Calculated properties

| compound | symmetry | system | functional | remark | result |
|---|---|---|---|---|---|
| bare Ru(0001) surface | - | ordered monolayer of the phosphonic acid C6H6F9O3P (R-PO(OH)2 → RPO3H* + ½ H2, R = 1H,1H,2H,2H-perfluorohexyl), molecular coverage 2.27 nm⁻², 1 per periodic cell | optB88-vdW on rev-vdW-DF2 geometries | not checked against measurements | grafting energy per molecule from the vapour onto the ungrafted surface (favourable when negative) -2.27 eV |
| Ga-site vacancy close to the Al2O3/In0.5Ga0.5As(001) interface (As-terminated substrate) | - | distance 8.4 Å into In0.5Ga0.5As from interface 2, As-terminated (001) lower face of In0.5Ga0.5As meeting Al2O3, site coordinated by 4 As | HSE06 hybrid DFT | one site in one model; this method missed its lab check | defect effective U parameter centered on charge state -2 0.43 eV |
| diffusion of the interstitial O along the coincidence interface of tetragonal MoSi2(110) with Ti(0001) | - | matched at 4:9 surface cells, rotated by 0.1°, Ti strained by 2.8% and 2.5% | RPBE | the same calculation in r2SCAN missed its lab check; an idealized interface; the defect probably lies lower away from the interface | energy change on moving the defect from bulk MoSi2 to the boundary (negative if energetically favourable) -5.30 eV |
| wurtzite GaN | - | complex of F incorporated on the N sublattice and Mn incorporated on the Ga sublattice, charge -1, spin 5/2, about C1 symmetry, nucleus: N with 3 Ga at 1.89 to 1.92 Å and 1 Mn at 2.09 Å, 2.09 Å from the atom with the most spin | DD-PBE0 on HSE06 geometries | - | isotropic part of the nitrogen-14 hyperfine tensor 1.97 MHz; axial part b of the ¹⁴N hyperfine interaction (A∥ = a_iso + 2b) 0.45 MHz; ¹⁴N NQCC -1.58 MHz; N↑ − N↓ in the atom's Voronoi cell 0.068 electrons |
| perovskite BaTiO3:Na,Ta (1 Na_Ba + 1 Ta_Ti per 8 f.u.) | - | single quasi-random supercell, zero stress | r²SCAN+rVV10 | not checked against measurements | formation energy relative to 0.875 perovskite BaTiO3 + 0.125 perovskite NaTaO3 56.0 meV per formula unit |
| HfZrO4 | Pc | Y on Hf's site next to interstitial H, polar orthorhombic phase, Hf and Zr in alternate (001) planes, charge 0, atom: Y with 7 O at 2.15 to 2.34 Å, part of the defect | HSE06 ΔSCF on r²SCAN geometries | such values missed their lab check, which had only other elements | Y 3d XPS chemical shift vs. Y on the Hf site (q = -1) 0.27 eV |
| decomposition of adsorbed Ru(CH3C(CH2)CH3)Cl(CO)3 to adsorbed RuCl(CO)3 and CH3C(CH2)CH3 species on the Al/Ru-terminated (110) surface of RuAl | - | - | harmonic transition-state theory on r²SCAN+rVV10//rev-vdW-DF2 | the same calculation in rev-vdW-DF2 missed its lab check on barriers; a ligand is bound by another atom than usual; the barrier may be far too high, as the path may not begin at the reactant's lowest pose; the slab's lower magnetic state isn't used | log10(k_1/s⁻¹), forward step, T = 200 °C -1.5; log10(k_1/s⁻¹), forward step, T = 300 °C 1.4; log10(k_1/s⁻¹), forward step, T = 400 °C 3.4 |
| clean bixbyite In2O3(111) surface | - | etch step *In + *OH + HCl(g) → *In-Cl + H2O(g) (HCl turning OH into H2O; once the site has reacted with 1 HCl), lateral cell size: 1.78 nm² | r²SCAN+rVV10 | - | E_HOMO (slab, before reaction, vs. vacuum) -6.49 eV; slab conduction band minimum (CBM) including surface states, relative to vacuum, before reaction -5.08 eV; vacuum-aligned highest occupied level of the product slab, free of gaseous products -6.75 eV; E_LUMO of the reacted slab (E_vac = 0, any gas product removed) -5.32 eV |
| reaction Al(CH3CH(CH2)CH3)2(iPr-amd)* → Al(CH3CH(CH2)CH3)(iPr-amd)* + CH3CH(CH2)CH3* on Al/Cu-terminated η2-CuAl(001) (axes b < c < a) | - | iPr-amd: N,N'-diisopropylacetamidinate | harmonic transition-state theory on RPBE//rev-vdW-DF2 | - | log10 of the backward rate constant in site⁻¹ s⁻¹ at 300 °C and unit coverages 1.3; log10 of the reactive sticking probability at 300 °C -21.7 |
| clean InN(000-1) 2x2, In adatom model | - | reaction GaCl3(g) → GaCl2* + Cl* (dissociative adsorption; GaCl2 goes to the In adatom and Cl to the N rest atom) at an adatom and the nearest rest atom (bare In and bare N), 1.30 nm² simulation cell | r²SCAN+rVV10 | this method missed its lab check on barriers; a higher saddle may lie on the way; a spin crossing wasn't calculated | activation barrier relative to the adsorbed state 3.89 eV; apparent barrier referenced to separated reactants -0.43 eV; reverse activation barrier E_a(rev) 0.62 eV |
| TiRu | Pm-3m | vacancy-mediated migration of Ca, substitutional on the Ti site, paired with V_Ti | r2SCAN meta-GGA | - | Bader charge on Ca at the saddle point 1.15 e; local magnetic moment on Ca in the transition state 0 Bohr magnetons; transition-state relaxation volume 6.9 Å^3; closest Ca-Ru contact in the saddle-point configuration 2.72 angstrom; closest Ca-Ti contact in the saddle-point configuration 3.08 angstrom |
| (CH3)3SiH on the clean Pd(111) surface | - | coverage 0.95 × 10¹⁴ cm⁻², molecular state | vdW-DF2 | the same calculation in r2SCAN+rVV10 missed its lab check; at best metastable, as a reacted form is lower in r2SCAN+rVV10 | adsorption energy E_ads (negative = exothermic) -0.47 eV |